{"compound": "LiSbS2", "space_group": "R-3", "method": "r²SCAN", "hole mass (in the ab plane) [m_e]": 1.1, "hole mass (along c) [m_e]": 0.87}
{"compound": "La2Ni4ZnGe3", "space_group": "P-4m2", "method": "r²SCAN", "reflectance (450 nm) [%]": 42, "reflectance (550 nm) [%]": 49, "reflectance (633 nm) [%]": 57, "reflectance (650 nm) [%]": 57}
{"compound": "Fe10ZnAl5", "space_group": "I422", "method": "r²SCAN", "mean Bader charge (Fe) [e]": -0.60, "mean Bader charge (Zn) [e]": -0.97, "mean Bader charge (Al) [e]": 1.39}
{"compound": "KOsOBr4", "space_group": "C2/m", "method": "r2SCAN+rVV10", "elastic constant (C44) [GPa]": 19.1, "elastic constant (C55) [GPa]": 12.1, "elastic constant (C66) [GPa]": 10.2, "elastic constant (C15) [GPa]": -2.7, "elastic constant (C25) [GPa]": -1.3, "elastic constant (C35) [GPa]": -0.3}
{"compound": "Sc3Ir2Pt", "space_group": "P4/mmm", "method": "r²SCAN", "permittivity at 633 nm (ε1)": -7.4, "permittivity at 633 nm (ε2)": 10}
{"compound": "Fe2Rh5Pt", "space_group": "I4/mmm", "method": "r²SCAN", "shear modulus [GPa]": 126, "Young's modulus [GPa]": 324, "Poisson ratio": 0.28, "density [g/cm³]": 12.5, "hydrostatic bulk modulus [GPa]": 248, "universal anisotropy index": 0.65}
{"compound": "Cs8AuI3Br4", "space_group": "R-3m", "method": "r2SCAN+rVV10", "electrons per atom (filled shells, Cs 5p)": 6.0, "band centre from the valence band top (filled shells, Cs 5p) [eV]": -7.30, "electrons per atom (filled shells, Au 5d)": 10, "band centre from the valence band top (filled shells, Au 5d) [eV]": -0.86, "electrons per atom (filled shells, I 5p)": 5.8, "band centre from the valence band top (filled shells, I 5p) [eV]": -0.81}
{"compound": "Ba2Pt4Ge3As", "space_group": "P-4m2", "method": "r²SCAN", "density [g/cm³]": 10.7}
{"compound": "Sc3Mg6Ag", "space_group": "P21/m", "method": "r²SCAN", "magnetisation [T]": 0.048, "spin polarisation at Fermi level [%]": 17}
{"compound": "YSc2HfP4", "space_group": "P2/m", "method": "r²SCAN", "interband ε2 (3 eV)": 12, "interband ε2 (5 eV)": 9.1}
{"compound": "Cu3SbTe4", "space_group": "I-42m", "method": "r2SCAN+rVV10", "remark": "metallic, and in good metals electrons carry most of the heat", "bulk over shear modulus": 2.72, "longitudinal sound speed [km/s]": 3.70, "transverse sound speed [km/s]": 1.84, "mean sound speed [km/s]": 2.06, "Debye temperature [K]": 203, "minimum lattice thermal conductivity [W/(m K)]": 0.45}
{"compound": "Ba3Sc4O9", "space_group": "R-3", "method": "r2SCAN shifted to the HSE06 gap", "refractive index at long wavelengths": 2.00, "electronic permittivity": 4.02, "refractive index at 589 nm": 2.04, "birefringence at long wavelengths": 0.056, "birefringence at 589 nm": 0.062, "Abbe number": 37}